Relaxed structures from a DFT study of Ti on Al's site at the perfect basal screw dislocation in AlN (P63mc)

They can include metastable forms and reference structures, such as a clean host or a free molecule. Learned potentials proposed many of the starting structures, and made any amorphous part.

The defect in the dipole's cell (Al287N288Ti, charge -1, net moment 2 μB), relaxed in r2SCAN:
576
Lattice="16.2484 -14.9327 1.5532 16.1962 14.9327 -1.5536 0 0 12.4276" pbc="T T T"
N 22.722 7.175 -0.649
Al 10.129 7.765 -0.602
Al 20.93 7.767 -0.476
N 20.935 9.666 -0.453
Al 11.934 10.238 -0.451
N 20.923 4.707 -0.377
Al 11.941 5.279 -0.39
N 11.926 7.173 -0.441
N 17.323 7.18 -0.367
Al 15.529 7.767 -0.361
N 15.532 9.66 -0.36
Al 17.324 10.254 -0.354
N 15.534 4.686 -0.284
Al 17.326 5.285 -0.296
N 17.323 12.15 -0.283
Al 15.528 12.741 -0.257
N 11.927 2.185 -0.166
Al 20.901 2.806 -0.24
N 17.314 2.198 -0.128
Al 15.527 2.789 -0.137
N 15.556 -0.298 0.112
N 20.901 -0.308 0.126
Al 17.342 0.299 0.08
Al 11.96 0.283 0.157
Al 22.67 0.301 0.168
N 3.777 2.198 0.187
Al 29.058 2.789 0.208
Al 15.56 -2.196 0.259
Al 20.948 -2.203 0.35
N 11.964 -2.803 0.357
N 10.201 -0.315 0.352
N 25.382 2.18 0.371
N 22.722 -2.815 0.537
Al 10.178 -2.201 0.505
Al 7.443 2.784 0.518
N 10.164 -5.275 0.631
Al 22.752 -4.691 0.596
N 7.441 4.678 0.578
Al 25.447 5.257 0.628
N 26.382 -5.273 0.925
Al 6.534 -4.677 0.937
Al 9.225 5.269 0.948
N 9.214 7.166 0.934
Al 23.642 7.758 0.881
N 6.522 -2.776 0.965
Al 26.396 -2.205 1.029
Al 23.649 2.784 1.024
N 23.652 4.689 0.975
N 26.438 -0.371 1.103
N 20.018 7.188 1.093
Al 12.835 7.761 1.121
N 12.841 9.647 1.11
Al 20.024 10.251 1.118
N 28.19 -2.816 1.205
Al 4.731 -2.203 1.177
N 9.178 2.18 1.233
N 12.846 4.683 1.191
Al 20.018 5.293 1.177
N 14.63 7.172 1.193
Al 18.224 7.77 1.178
N 18.227 9.666 1.191
Al 14.629 10.251 1.195
Al 6.483 0.319 1.308
N 18.225 4.696 1.264
Al 14.637 5.278 1.255
N 14.633 12.145 1.28
Al 18.224 12.738 1.279
N 4.722 -0.305 1.378
Al 28.131 0.287 1.423
N 14.625 2.192 1.434
N 19.995 2.202 1.357
Al 12.838 2.788 1.373
Al 18.216 2.796 1.401
N 31.783 -0.295 1.45
Al 1.119 0.301 1.47
Al 14.653 0.292 1.649
N 14.658 -12.733 1.685
Al 18.244 -12.137 1.706
N 12.875 -0.307 1.726
N 18.245 -0.294 1.659
N 23.583 -0.339 1.734
Al 20.032 0.308 1.654
N 28.158 2.199 1.747
N 18.26 -10.238 1.845
N 14.661 -2.791 1.83
Al 18.256 -2.192 1.821
Al 4.684 2.803 1.781
N 12.877 -10.244 1.93
Al 14.665 -9.654 1.861
Al 20.051 -9.644 1.928
N 14.662 -7.756 1.919
Al 18.258 -7.162 1.929
N 18.26 -5.267 1.914
Al 14.661 -4.687 1.915
N 20.045 -2.781 1.915
Al 12.868 -2.204 1.882
Al 9.223 0.266 1.898
N 6.439 2.171 1.939
N 20.051 -7.753 2.013
Al 12.863 -7.175 1.995
N 12.869 -5.279 2.002
Al 20.057 -4.677 1.981
Al 26.359 2.748 1.975
N 9.238 -2.784 2.103
Al 23.655 -2.179 2.09
N 26.379 4.677 2.128
Al 6.507 5.269 2.119
N 9.238 -7.765 2.181
Al 23.671 -7.167 2.227
N 23.678 -5.268 2.184
Al 9.248 -4.687 2.2
N 7.453 -5.268 2.465
Al 25.469 -4.658 2.463
Al 7.455 -2.196 2.506
N 10.156 4.677 2.549
Al 22.724 5.272 2.542
N 22.722 7.176 2.456
Al 10.131 7.765 2.502
N 25.454 -2.752 2.56
Al 20.931 7.766 2.631
N 3.82 -2.785 2.73
N 7.503 -0.3 2.714
N 22.67 2.222 2.697
N 20.919 4.713 2.73
Al 11.941 5.279 2.718
N 11.927 7.173 2.667
N 17.324 7.18 2.74
Al 15.529 7.767 2.746
N 15.532 9.661 2.747
N 20.934 9.666 2.654
Al 11.935 10.242 2.655
Al 29.083 -2.193 2.786
Al 10.152 2.792 2.774
N 15.536 4.686 2.823
Al 17.328 5.284 2.811
Al 17.324 10.254 2.753
N 17.324 12.15 2.824
Al 15.529 12.742 2.85
Ti 25.389 0.303 2.886
N 11.927 2.185 2.941
Al 20.908 2.815 2.866
N 2.028 -0.296 2.996
N 29.092 -0.3 2.957
Al 3.808 0.306 2.981
Al 30.867 0.298 3.019
N 17.317 2.2 2.98
Al 15.53 2.789 2.97
N 17.346 -12.734 3.236
N 15.56 -0.297 3.219
Al 17.347 0.301 3.189
Al 22.733 0.351 3.22
Al 15.554 -12.141 3.255
N 20.95 -0.283 3.256
Al 11.959 0.283 3.263
N 3.777 2.197 3.293
Al 29.058 2.799 3.313
N 15.568 -10.242 3.399
Al 17.358 -9.648 3.405
N 17.354 -2.782 3.384
Al 15.562 -2.196 3.366
N 20.96 -10.233 3.481
Al 11.961 -9.661 3.51
N 17.358 -7.752 3.475
Al 15.562 -7.166 3.471
N 15.565 -5.271 3.469
Al 17.359 -4.678 3.459
N 11.963 -2.804 3.463
Al 20.966 -2.181 3.463
N 10.201 -0.316 3.458
N 11.956 -7.757 3.556
Al 20.963 -7.164 3.58
N 20.967 -5.268 3.552
Al 11.96 -4.699 3.563
Al 10.177 -2.202 3.611
N 25.401 2.354 3.586
Al 7.443 2.784 3.624
Al 10.155 -7.184 3.721
N 10.163 -5.279 3.737
Al 22.761 -4.662 3.71
N 22.749 -2.765 3.667
N 7.441 4.679 3.684
Al 25.444 5.236 3.733
N 22.755 -7.766 3.754
N 26.386 -5.273 4.028
Al 6.535 -4.681 4.044
N 9.215 7.168 4.04
Al 23.645 7.751 3.988
N 6.522 -2.778 4.071
N 23.636 4.717 4.095
Al 9.225 5.27 4.054
Al 26.416 -2.174 4.187
Al 23.66 2.808 4.16
N 20.019 7.189 4.202
Al 12.835 7.763 4.228
N 12.84 9.652 4.217
Al 20.023 10.251 4.224
N 28.196 -2.808 4.313
Al 4.731 -2.204 4.283
N 9.178 2.179 4.34
N 12.846 4.682 4.298
Al 20.021 5.293 4.286
N 14.63 7.173 4.3
Al 18.225 7.77 4.286
N 18.227 9.666 4.298
Al 14.63 10.251 4.302
Al 6.482 0.319 4.414
N 18.227 4.698 4.372
Al 14.637 5.278 4.361
N 14.636 12.144 4.388
Al 18.225 12.739 4.386
N 4.721 -0.306 4.485
N 26.512 -0.326 4.49
N 14.626 2.192 4.54
N 20.002 2.212 4.467
Al 12.838 2.788 4.479
Al 18.22 2.799 4.509
N 31.783 -0.293 4.555
Al 1.121 0.301 4.575
Al 28.217 0.311 4.555
N 14.656 -12.733 4.794
Al 18.244 -12.136 4.811
N 12.875 -0.308 4.832
N 18.256 -0.29 4.765
Al 14.653 0.292 4.755
Al 20.045 0.319 4.764
N 14.661 -2.79 4.936
Al 18.261 -2.189 4.926
N 28.167 2.216 4.871
Al 4.684 2.803 4.887
N 12.876 -10.236 5.04
N 18.261 -10.237 4.95
Al 14.665 -9.651 4.968
Al 20.051 -9.642 5.033
N 14.663 -7.754 5.025
Al 18.259 -7.161 5.035
N 18.262 -5.266 5.02
Al 14.662 -4.686 5.021
N 20.05 -2.779 5.018
Al 12.868 -2.205 4.988
N 23.775 -0.287 5.026
Al 9.223 0.266 5.004
N 6.438 2.171 5.045
N 20.053 -7.75 5.117
Al 12.865 -7.172 5.099
N 12.87 -5.277 5.108
Al 20.059 -4.674 5.086
Al 26.381 2.836 5.086
N 9.237 -2.785 5.21
Al 23.696 -2.176 5.232
Al 6.507 5.268 5.226
N 9.24 -7.773 5.289
Al 23.67 -7.168 5.332
N 23.677 -5.269 5.29
Al 9.248 -4.689 5.306
N 26.386 4.723 5.27
N 7.454 -5.271 5.572
Al 25.472 -4.679 5.569
Al 7.455 -2.196 5.612
N 22.722 7.184 5.572
Al 10.132 7.761 5.61
N 25.463 -2.793 5.673
N 10.156 4.677 5.655
Al 22.724 5.283 5.655
Al 20.93 7.77 5.739
N 3.82 -2.785 5.837
N 7.503 -0.3 5.821
N 22.667 2.192 5.831
N 20.925 4.712 5.842
Al 11.942 5.278 5.824
N 11.928 7.172 5.773
N 17.324 7.181 5.847
N 20.934 9.668 5.761
Al 11.933 10.245 5.762
Al 29.091 -2.187 5.896
Al 25.472 0.286 5.948
Al 10.152 2.791 5.88
N 15.535 4.687 5.93
Al 17.327 5.285 5.918
Al 15.529 7.767 5.853
N 15.532 9.661 5.855
Al 17.325 10.254 5.86
N 17.325 12.149 5.932
N 11.927 2.184 6.047
Al 20.912 2.812 5.982
Al 15.531 12.741 5.959
N 2.028 -0.295 6.103
N 29.129 -0.295 6.087
Al 3.808 0.306 6.087
Al 30.891 0.302 6.139
N 17.317 2.2 6.085
Al 15.529 2.79 6.076
N 17.348 -12.733 6.342
N 15.56 -0.297 6.324
Al 17.347 0.301 6.292
Al 15.557 -12.138 6.361
N 20.952 -0.295 6.363
Al 11.959 0.283 6.369
Al 22.721 0.33 6.408
N 3.777 2.197 6.399
Al 29.074 2.801 6.427
N 15.569 -10.24 6.506
Al 17.359 -9.647 6.511
N 17.355 -2.782 6.488
Al 15.562 -2.196 6.471
N 20.959 -10.233 6.586
Al 11.974 -9.643 6.625
N 17.358 -7.752 6.58
Al 15.563 -7.165 6.578
N 15.565 -5.27 6.575
Al 17.359 -4.678 6.564
N 11.963 -2.804 6.57
Al 20.963 -2.193 6.57
N 10.201 -0.316 6.564
N 25.412 2.196 6.62
N 11.962 -7.747 6.664
Al 20.962 -7.165 6.686
N 20.967 -5.269 6.658
Al 11.961 -4.699 6.669
Al 10.177 -2.202 6.717
Al 7.442 2.783 6.73
Al 10.156 -7.182 6.824
N 10.164 -5.277 6.844
Al 22.761 -4.668 6.817
N 22.749 -2.773 6.775
N 7.44 4.677 6.79
Al 25.446 5.283 6.849
N 22.754 -7.767 6.86
N 26.387 -5.279 7.139
Al 6.535 -4.679 7.149
N 9.214 7.164 7.147
Al 23.64 7.767 7.098
N 6.522 -2.777 7.178
N 23.658 4.696 7.198
Al 9.225 5.267 7.161
Al 26.403 -2.185 7.272
Al 23.667 2.793 7.263
N 20.018 7.189 7.309
Al 12.834 7.764 7.334
N 12.839 9.654 7.324
Al 20.024 10.252 7.332
N 28.189 -2.799 7.418
Al 4.731 -2.204 7.39
N 9.178 2.179 7.446
N 12.846 4.681 7.404
Al 20.019 5.294 7.394
N 14.629 7.174 7.407
Al 18.224 7.771 7.393
N 18.228 9.666 7.405
Al 14.629 10.251 7.409
N 26.439 -0.309 7.484
Al 6.483 0.318 7.521
N 18.226 4.697 7.479
Al 14.636 5.279 7.468
N 14.633 12.145 7.495
Al 18.226 12.738 7.494
N 4.722 -0.305 7.592
Al 28.19 0.296 7.648
N 14.625 2.192 7.646
N 19.996 2.204 7.573
Al 12.838 2.788 7.586
Al 18.216 2.798 7.615
N 31.792 -0.295 7.672
Al 1.126 0.301 7.687
N 14.668 -12.73 7.905
Al 18.244 -12.136 7.918
N 12.874 -0.307 7.938
N 18.249 -0.294 7.87
Al 14.652 0.291 7.859
Al 20.035 0.311 7.87
N 14.661 -2.79 8.041
Al 18.257 -2.193 8.032
N 28.159 2.201 7.966
Al 4.684 2.802 7.994
N 18.26 -10.238 8.057
Al 14.671 -9.65 8.077
Al 20.051 -9.643 8.139
N 14.664 -7.753 8.133
Al 18.258 -7.163 8.141
N 18.26 -5.269 8.126
Al 14.662 -4.686 8.128
N 20.045 -2.785 8.122
Al 12.868 -2.204 8.094
N 23.726 -0.289 8.12
Al 9.223 0.266 8.111
N 12.884 -10.235 8.152
N 20.052 -7.752 8.223
Al 12.866 -7.169 8.209
N 12.87 -5.275 8.217
Al 20.057 -4.68 8.193
N 6.439 2.171 8.152
Al 26.376 2.801 8.16
N 9.238 -2.783 8.317
Al 23.679 -2.184 8.343
Al 6.506 5.264 8.332
N 9.237 -7.749 8.402
Al 23.669 -7.173 8.438
N 23.676 -5.274 8.396
Al 9.249 -4.686 8.412
N 26.379 4.693 8.356
N 7.453 -5.261 8.681
Al 25.469 -4.68 8.673
Al 7.455 -2.196 8.719
N 22.723 7.176 8.675
Al 10.131 7.758 8.716
N 25.455 -2.786 8.768
N 10.155 4.676 8.762
Al 22.726 5.273 8.759
Al 20.93 7.768 8.846
N 3.821 -2.785 8.945
N 7.503 -0.299 8.928
N 22.66 2.185 8.929
N 20.926 4.708 8.946
Al 11.942 5.277 8.931
N 11.928 7.17 8.879
N 20.935 9.667 8.868
Al 11.93 10.243 8.87
Al 29.086 -2.193 9.006
Al 25.437 0.275 9.013
Al 10.152 2.791 8.988
N 15.534 4.687 9.037
Al 17.326 5.285 9.025
N 17.323 7.18 8.954
Al 15.529 7.767 8.96
N 15.532 9.661 8.961
Al 17.324 10.254 8.967
N 17.324 12.149 9.039
Al 20.906 2.808 9.086
Al 15.529 12.741 9.066
N 2.031 -0.296 9.213
N 29.104 -0.3 9.182
Al 3.81 0.307 9.195
Al 30.876 0.297 9.243
N 11.927 2.184 9.154
N 17.312 2.198 9.19
Al 15.526 2.789 9.182
N 15.555 -0.298 9.43
Al 17.34 0.3 9.397
N 17.351 -12.733 9.451
Al 15.562 -12.139 9.473
N 20.933 -0.302 9.467
Al 11.959 0.283 9.476
Al 22.7 0.322 9.526
N 3.779 2.197 9.508
Al 29.062 2.791 9.533
N 15.571 -10.241 9.615
Al 17.36 -9.648 9.619
N 17.351 -2.785 9.593
Al 15.56 -2.196 9.578
N 20.958 -10.234 9.693
Al 11.97 -9.651 9.729
N 17.358 -7.753 9.688
Al 15.563 -7.166 9.686
N 15.564 -5.271 9.683
Al 17.358 -4.68 9.671
N 11.964 -2.802 9.678
Al 20.952 -2.2 9.677
N 10.201 -0.315 9.672
N 25.397 2.191 9.691
N 11.957 -7.752 9.771
Al 20.961 -7.17 9.793
N 20.962 -5.276 9.764
Al 11.962 -4.695 9.777
Al 10.178 -2.201 9.825
Al 7.443 2.784 9.838
Al 10.158 -7.171 9.936
Al 22.756 -4.678 9.923
N 22.736 -2.785 9.876
N 7.44 4.679 9.898
Al 25.445 5.268 9.949
N 22.753 -7.772 9.965
N 10.165 -5.271 9.953
N 26.385 -5.282 10.242
Al 23.642 7.762 10.203
Al 6.534 -4.675 10.258
N 6.522 -2.775 10.286
N 23.655 4.689 10.3
Al 9.226 5.267 10.269
N 9.216 7.164 10.255
Al 26.391 -2.193 10.372
Al 23.657 2.785 10.364
N 20.018 7.187 10.415
Al 12.834 7.761 10.441
N 12.839 9.649 10.429
Al 20.023 10.251 10.439
N 28.182 -2.801 10.527
Al 4.731 -2.202 10.498
N 26.415 -0.315 10.531
N 12.845 4.682 10.512
Al 20.019 5.292 10.499
N 14.629 7.173 10.514
Al 18.224 7.77 10.5
N 18.228 9.665 10.512
Al 14.628 10.25 10.516
Al 6.483 0.319 10.629
N 9.179 2.18 10.554
N 18.225 4.697 10.585
Al 14.636 5.278 10.575
N 14.632 12.143 10.6
Al 18.224 12.738 10.601
N 4.723 -0.305 10.7
N 19.988 2.203 10.675
Al 12.838 2.788 10.694
Al 18.211 2.798 10.72
N 31.787 -0.295 10.774
Al 1.122 0.3 10.792
Al 28.167 0.284 10.754
N 14.625 2.192 10.754
N 14.659 -12.734 11.009
Al 18.246 -12.136 11.027
N 12.874 -0.307 11.046
N 18.234 -0.297 10.973
Al 14.652 0.291 10.968
Al 20.015 0.309 10.97
N 14.661 -2.791 11.15
Al 18.251 -2.195 11.138
N 28.146 2.192 11.069
Al 4.684 2.803 11.103
N 18.261 -10.238 11.165
Al 14.667 -9.653 11.184
Al 20.051 -9.645 11.247
N 14.662 -7.756 11.24
Al 18.257 -7.165 11.249
N 18.256 -5.271 11.234
Al 14.662 -4.687 11.236
N 20.036 -2.793 11.227
Al 12.868 -2.203 11.202
N 23.7 -0.299 11.181
Al 9.224 0.266 11.218
N 12.878 -10.243 11.255
N 20.051 -7.754 11.33
Al 12.864 -7.172 11.317
N 12.869 -5.278 11.324
Al 20.053 -4.686 11.3
N 6.439 2.172 11.26
Al 26.362 2.786 11.264
N 9.238 -2.782 11.425
Al 23.665 -2.196 11.443
Al 6.507 5.267 11.442
N 9.239 -7.76 11.505
Al 23.669 -7.181 11.544
N 23.673 -5.288 11.499
Al 9.248 -4.684 11.521
N 26.375 4.681 11.454
N 7.453 -5.265 11.787
Al 25.462 -4.689 11.776
Al 7.455 -2.194 11.827
N 25.44 -2.803 11.861
N 10.156 4.676 11.87
Al 22.726 5.272 11.863
N 7.504 -0.298 12.035
N 22.649 2.178 12.019
N 3.82 -2.785 12.051
Al 29.084 -2.191 12.114
Al 25.415 0.241 12.105
Al 10.152 2.791 12.095
N 2.029 -0.296 12.318
N 29.106 -0.301 12.279
Al 3.808 0.307 12.302
Al 30.871 0.298 12.346
N 17.349 -12.734 12.557
Al 15.558 -12.14 12.577
N 15.57 -10.242 12.72
Al 17.359 -9.648 12.727
N 17.352 -2.784 12.704
N 20.959 -10.233 12.802
Al 11.965 -9.657 12.834
N 17.358 -7.753 12.796
Al 15.562 -7.167 12.793
N 15.564 -5.272 12.79
Al 17.358 -4.68 12.779
N 11.955 -7.757 12.877
Al 20.958 -7.172 12.902
N 20.955 -5.281 12.873
Al 11.961 -4.697 12.884
Al 10.156 -7.177 13.042
N 22.754 -7.768 13.077
